1. alpha-Al₂O₃, Ga-on-Al substitution, charge +1, spin 1/2, about C1 symmetry, nucleus: Ga with 5 O at 1.83 to 2.04 Å, part of the defect, 2.4 Å from the atom with the most spin: PBEsol on HSE06 geometries ⁶⁹Ga quadrupole coupling constant 22.0 MHz, Voronoi atomic spin population ρ 0.003 electrons
2. hydroxylated monoclinic HfO₂(1̄11) surface (2.3 terminal OH/nm², 2.3 bridging OH/nm²), C atom (in C10H24MoN3; bonded to 3 H and C; 2.3 Å above the adsorbate-free surface's top heavy atom; one of 3 alike) of the adsorbed product of the step O-H* + Mo(NtBu)2(NMe2)2 → O-Mo(NtBu)2(NMe2)* + HNMe2, coverage 0.76 per nm²: r²SCAN on r²SCAN+rVV10 geometries (remark: the product may have lower forms) ground-state QTAIM charge of C 0.03 e, q_Bader(C) with the core hole (hole charge included) -1.09 e, gain in QTAIM electron population of the adsorbate due to the core hole (exaggerates the charge transfer) 0.16, max–min spread in initial-state C 1s chemical shifts among like atoms 0.16 eV
3. Hf(NH₂)⁺ + Cl + 2e⁻ channel in electron ionization of gaseous HfCl(NH₂): ωB97M-V//ωB97X-D3(BJ) (remark: not checked against measurements; the spin-orbit correction may lower a closed shell slightly too much; spin-contaminated) thermochemical onset at 0 K 11.46 eV
4. amorphous multicomponent oxide with In, Ga and Zn cations in a mole ratio of 2:1:1, O atom (bonded to 1 In, 1 Ga and 1 Zn; 3.24 Å from the defect) at an O vacancy (charge +2; the missing O was bonded to 1 In and 2 Ga; nearest metals Ga at 2.3 Å, In at 2.5 Å, Ga at 2.6 Å, In at 3.1 Å and In at 3.6 Å): r²SCAN (remark: not checked against measurements; a learned potential made the glass; without the cell's charged background, about 0.2 eV higher per unit of positive charge; with the core hole its sign may differ) O 1s BE shift (initial state only) vs. mean O BE of the defect-free film -0.56 eV, O 1s binding energy shift in the initial-state approximation, relative to the same atom without the defect -0.29 eV
5. low quartz (SiO₂), N-on-O substitution adjacent to an Al-on-Si substitution, charge 0, spin 1, about C1 symmetry, nucleus: Al with 3 O at 1.69 to 1.70 Å and 1 N at 1.93 Å, part of the defect, 1.93 Å from the atom with the most spin: HSE ²⁷Al quadrupolar coupling constant 16.5 MHz, quadrupole asymmetry parameter 0.20, Voronoi atomic spin population ρ -0.003 electrons, atomic s spin population ρs (PAW sphere) -0.004 electrons, p-projected spin magnetization within the atom's PAW sphere -0.007 electrons
6. organosilicate glass (SiCOH) with CH2 as a quarter of its bridges (modelled as Si32C16O48H32), reaction Si-O + HCl → Si-Cl + H-O of one molecule with one Si-O bond, at one 1.62 Å bond picked as typical, with the attacked Si bonded to 4 O, and the leaving O to 2 Si at an angle of 144° to the bond: transition-state theory on r²SCAN+rVV10 (remark: not checked against measurements; the glass is a bond-switching model; the attacked bond doesn't fully break; no tunnelling or back reaction) base-10 logarithm of the ZPE-inclusive rate prefactor in s⁻¹ at 25 °C 10.8, log10 of the rate constant in s⁻¹ from the pre-reaction complex at 400 °C -1.7, log₁₀ k_eff (effective rate per bond in s⁻¹, equilibrium with 1 bar gas, 400 °C) -6.2, base-10 logarithm of the ZPE-inclusive rate prefactor in s⁻¹ at 400 °C 11.4, log10 of the rate constant in s⁻¹ from the pre-reaction complex at 900 °C 4.1, log₁₀ k_eff (effective rate per bond in s⁻¹, equilibrium with 1 bar gas, 900 °C) -1.2
7. bare (111)-oriented rhodium surface, surface Rh atom (bonded to H and 9 Rh, and to C of the adsorbate; 0.1 Å above the adsorbate-free surface's top heavy atom; one of 2 alike) beside intact adsorbed Ru(EtCp)2, coverage 1.01 per nm²: RPBE ΔSCF on r²SCAN+rVV10 geometries (remark: its lab check passed, but had no case like this; partly dissociated, with a bond stretched by over 18%) rhodium 3d5/2 electron binding energy below the Fermi level after calibration against a single experimental peak 306.92 eV, EB(Rh 3d5/2) − EB(substrate Rh 3d5/2) -0.30 eV
8. pair of neutral Ar and In atoms in vacuum, lowest electronic state found, relative to the separate atoms: scalar-relativistic PBE0 (remark: not checked against measurements) interaction energy at a separation of 0.6 Å 938.5 eV, interaction energy at a separation of 0.7 Å 555.3 eV, interaction energy at a separation of 0.8 Å 336.1 eV, interaction energy at a separation of 0.9 Å 213.2 eV, interaction energy at a separation of 1 Å 141.2 eV, interaction energy at a separation of 1.1 Å 96.21 eV
9. gas-phase dissociation Au(CNMe)⁻ (in loosely held pieces) → Au⁻ + CNMe, CNMe: methyl isocyanide: ωB97M-V//ωB97X-D3(BJ) (remark: not checked against measurements) dissociation energy D_0 0.55 eV
10. second intermediate formed during Si–N scission of the Si3N4 model cluster Si(NHSiH₃)(NH₂)₂-NH₂ by OH⁻ in water, 3 further explicit waters, etchant at 1 mol/L, associative path; at this point: adduct: B3LYP-D4/C-PCM Si–N distance to the leaving group 2.048 Å, silicon–oxygen distance in the new bond 1.762 Å, angle between the newly formed bond and the leaving-group bond 179 deg
11. amorphous InGaZnO₄ with a low mass density of 5.53 g cm⁻³, O atom (bonded to 1 In, 1 Ga and 1 Zn; 3.09 Å from the defect) at an O vacancy holding one H (charge +1; as H on metal; the missing O was bonded to 1 In, 1 Ga and 2 Zn; nearest metals Ga at 1.9 Å, Zn at 2.0 Å, In at 2.3 Å, Zn at 2.6 Å and Ga at 3.5 Å): r²SCAN (remark: not checked against measurements; a learned potential made the glass; without the cell's charged background, about 0.2 eV higher per unit of positive charge; with the core hole its sign may differ) O 1s BE shift (initial state only) vs. mean O BE of the defect-free film 0.14 eV, O 1s binding energy shift in the initial-state approximation, relative to the same atom without the defect 0.16 eV
12. bare (111)-oriented copper surface, surface Cu atom (bonded to 9 Cu, and to 2 Si of the adsorbate; 0.1 Å above the adsorbate-free surface's top heavy atom; one of 2 alike) beside intact adsorbed Si3H8, coverage 1.14 per nm²: r²SCAN on r²SCAN+rVV10 geometries (remark: partly dissociated, with a bond stretched by over 18%) ground-state QTAIM charge of Cu -0.14 e, q_Bader(Cu) with the core hole (hole charge included) 0.42 e, max–min spread in initial-state Cu 2p3/2 chemical shifts among like atoms 0.13 eV
13. the gas-phase ion-pair formation e⁻ + Sc(SH)2 → Sc(SH)⁺ + SH⁻ + e⁻: r²SCAN-D4//ωB97X-D3(BJ) (remark: not checked against measurements) thermochemical onset at 0 K 7.88 eV
14. Hf in place of one Ru atom 2.3 Å below the stepped Ru(10-15) surface: BEEF-vdW on rescaled rev-vdW-DF2 geometries (remark: the same calculation in rev-vdW-DF2 missed its lab check on pure metals) formation energy of substitutional Hf on the Ru site (referenced to the elemental solids) -1.18 eV, energy of segregation from the corresponding site 3.9 Å deep to this site (negative if favorable) -0.23 eV
15. the gas-phase dissociative electron attachment e⁻ + AgO → Ag + O⁻: r²SCAN-D4//ωB97X-D3(BJ) (remark: not checked against measurements) thermochemical onset at 0 K 0.70 eV
16. bare CoSi2(111), ending in a Si-Co-Si trilayer, C atom (in C3H5O; bonded to 2 H and 2 C) of reacted EtCOOH (split into C3H5O (on Co and Si) and OH (on Si)), coverage 0.91 per nm²: PBEsol ΔSCF on r²SCAN+rVV10 geometries (remark: not checked against measurements; other products may be lower) core-level C 1s binding-energy shift (relative to C bonded to 2 H and 2 C in gaseous EtCOOH, after adding the adsorbate-free surface's work function) -1.82 eV
17. Pt4 cluster adsorbed on clean ZrN(100), lowest form found, unreacted with the surface: RPBE (remark: the same calculation in r2SCAN+rVV10 missed its lab check) cluster binding energy per atom vs. separated adatoms on the surface (positive = bound) 0.28 eV, formation energy per atom with respect to bulk metal 0.18 eV, mean adsorption energy per atom relative to free atoms (positive = exothermic) 4.65 eV, E_2 + E_2 − EN (adsorbed clusters, N the total number of atoms) 1.01 eV
18. Sr-doped, O-deficient tetragonal Hf₀.₅Zr₀.₅O₂ (P42/nmc) with Sr on 3.12% of cation sites and compensating vacancies on 1.56% of O sites, clamped to the polar phase's (001) plane at -1% biaxial strain, in its own lowest orientation, one quasi-random Zr16Hf15SrO63 cell: DFT-LDA (remark: not checked against measurements) smallest pseudocubic lattice constant 4.953 Å, intermediate pseudocubic lattice parameter 5.053 Å, maximum pseudocubic lattice parameter 5.155 Å
19. amorphous multicomponent oxide with In, Ga and Zn cations in a mole ratio of 5:1:3, O atom (bonded to 3 In; to 3 In and 1 Zn without the defect; 1.38 Å from the defect) at interstitial H (charge -1; as a hydroxyl; nearest metals Zn at 2.4 Å, Ga at 2.5 Å, In at 2.6 Å, In at 2.7 Å and In at 2.8 Å): r²SCAN (remark: such values missed their lab check; a learned potential made the glass; metals trap two of the electrons, and in HSE06 such forms are almost never as stable as charge +1) ¹⁷O quadrupole coupling constant (C_Q) -2.40 MHz, η (EFG) 0.39
20. the third intermediate in the aqueous cleavage of the Si-N bond of Si(NH2)2(OH)-NHSiH3 (a cluster model of silicon nitride) by H2F3⁻, 3 further explicit waters, etchant at 1 mol/L, associative path; at this point: adduct: B3LYP-D4/C-PCM Si–N distance to the leaving group 1.786 Å
21. removal of one hydrogen atom from an isolated GeH(GeH₃) molecule to leave Ge(GeH₃): B2GP-PLYP-D3(BJ)//ωB97X-D3(BJ) (remark: not checked against measurements) 0 K bond dissociation energy 2.80 eV
22. hydrogenated amorphous SiCN with 39 atomic percent hydrogen (simulated as Si₃₆N₂₂C₂₈H₅₄), one N2 molecule, at one cell's bottleneck, in a ring of 12 Si, 5 C and 7 N atoms, centred 1.42 Å from the nearest atom of the undisturbed glass, closest contact N to H 2.06 Å, at the transition state: r²SCAN+rVV10 (remark: the glass is a bond-switching model) net charge of the molecule from Bader analysis -0.05 e, guest molecule bond length 1.112 Å, largest single-atom displacement of the glass network 1.19 Å, glass deformation energy E_def 0.76 eV
23. wurtzite AlN containing 50 at.% yttrium relative to total cations, stress-free, one quasi-random Al24Y24N48 cell, single domain: r²SCAN+rVV10 (remark: this method missed its lab check) piezoelectric tensor component d33 33.0 pm/V, piezoelectric tensor component d31 -13.6 pm/V, piezoelectric tensor component d15 -3.8 pm/V, d33,f (clamped film, along c) 15.17 pm/V
24. amorphous Ga-Zn oxide (Ga:Zn = 1:5), Zn atom (neighbours O at 1.90, 1.92 and 1.98 Å; H at 1.72 Å; nearest metal Ga at 2.85 Å; 1.72 Å from the defect) at interstitial H (charge 0; as H on metal; nearest metals Zn at 1.6 Å, Zn at 1.7 Å, Zn at 2.6 Å, Zn at 2.7 Å and Ga at 3.3 Å): LAK on r²SCAN geometries (remark: a learned potential made the glass; the structure isn't a minimum in HSE06; the isotropic part lacks core polarization; this form is never the stable one in HSE06) A_iso(⁶⁷Zn) -29.5 MHz, ⁶⁷Zn hyperfine principal value (smallest in magnitude) -22.0 MHz, ⁶⁷Zn HFC tensor principal value of intermediate magnitude -26.8 MHz, ⁶⁷Zn hyperfine principal value (largest in magnitude) -39.6 MHz
25. aqueous conversion of [Ni(OH)3(H2O)3] (octahedral, doublet) to [Ni(OH)3(H2O)2] (trigonal bipyramidal, quartet), balanced by liquid water: r²SCAN-D4/SMD//B3LYP-D4 with no outer waters (remark: not checked against measurements) standard Gibbs energy change at 25 °C -1.1 kJ/mol
26. SiH3SiH2 adsorbed on Mo(110) precovered with 10.7 F per nm², 1.12 nm² cell: r²SCAN+rVV10//rev-vdW-DF2 (remark: the same calculation in rev-vdW-DF2 missed its lab check on clean surfaces; the layer rearranges into a higher form than its reference, and a lower one may exist; the layer has a lower arrangement that the search missed) formation energy referenced to gas-phase SiH₄ and H₂ -2.07 eV, change in adsorption energy relative to the clean surface (positive = weaker binding) 0.40 eV
27. surface reaction Al(N(CH₃)₂)(acac)(ads) → Al(acac)(ads) + N(CH₃)₂(ads) on the Al/Rh termination of RhAl(110), acac: acetylacetonate: harmonic transition-state theory on optB88-vdW//rev-vdW-DF2 (remark: the same calculation in rev-vdW-DF2 missed its lab check on barriers) decadic logarithm of the forward rate coefficient in s⁻¹ at 200 °C 2.4, decadic logarithm of the forward rate coefficient in s⁻¹ at 300 °C 4.4, decadic logarithm of the forward rate coefficient in s⁻¹ at 400 °C 5.8, log10(k_rev/s⁻¹) at 300 °C, per site at unit coverages 9.7
28. a-Si₃N₄ surface bearing 4.3 NH₂ groups and 4.3 NH groups per nm², reaction N-H* + Hf(NMe2)4 → N-Hf(NMe2)3* + HNMe2 (Hf(NMe2)4 = tetrakis(dimethylamido)hafnium) at a full inhibitor layer of pivalic acid (bound by tBuCOOH + NH2* → C5H9O2* + NH3; 3.4 per nm²), less one molecule per cell,, 1.16 nm² cell: rev-vdW-DF2//r²SCAN+rVV10 (remark: not checked against measurements; its edge-sharing tetrahedra may be unusually reactive; one patch of a glass that a learned potential made; the slab has a lower form) saddle-point energy relative to the isolated reactants 2.05 eV, activation barrier relative to the adsorbed state 2.77 eV, transition-state destabilization by the inhibitor (positive if raised), inhibited minus uninhibited surface at their respective best sites 2.68 eV, ΔEr for forming the adsorbed products from the non-interacting reactants 1.69 eV, net reaction energy with reactants and products at infinite separation 1.28 eV
29. bare RuAl(110), Cl atom (in Cl3W; bonded to W, and to Ru of the surface) of reacted WCl5 (split into Cl3W (on Al and Ru) and 2 × Cl (on Al and Ru)), coverage 1.00 per nm²: r²SCAN ΔSCF on r²SCAN+rVV10 geometries (remark: its lab check passed, but had no case like this; other products may be lower) chlorine 2p3/2 electron binding energy below the Fermi level after calibration against a single experimental peak 198.67 eV
30. first transition state in the aqueous cleavage of the In-O bond of [In(OH)3-OSi(OH)3]⁻ (a cluster model of a silicate of In) by HF2⁻, 3 further explicit waters, etchant at 1 mol/L, a path on which the metal first binds the new group; at this point: In-F forms: ωB97M-V/SMD//B3LYP-D4 (remark: continuum solvation is poor at so high a charge) Wiberg bond index (WBI) for the In-O bond to the departing group 0.49, IAO atomic charge at the In centre 1.59 e, IAO charge q(O) of the leaving atom -1.06 e, Wiberg index of the developing In···F bond 0.10
31. amorphous In-Ga-Zn oxide (In:Ga:Zn = 1:1:4), Zn atom (bonded to 4 O; 2.87 Å from the defect) at interstitial H (charge -1; as a hydroxyl; nearest metals Zn at 2.2 Å, Zn at 2.3 Å, In at 2.5 Å, Zn at 2.7 Å and Zn at 2.9 Å): HSE06 on r²SCAN geometries (remark: such values missed their lab check; a learned potential made the glass; metals trap two of the electrons, and in HSE06 such forms are almost never as stable as charge +1; includes a lasting rearrangement of the glass) C_Q(⁶⁷Zn) 37.8 MHz
32. gaseous As(OMe)3⁻, doublet, anion of: trimethoxyarsine: ωB97X-D3(BJ) (remark: the ion is at best metastable) Hirshfeld charge on As 0.16 e, lowest Hirshfeld charge on a single methoxo ligand -0.46 e, most positive Hirshfeld fragment charge of a methoxo (OCH₃) ligand -0.28 e, As Hirshfeld spin population 0.73, sum of Hirshfeld atomic spin populations within each methoxy group 0.09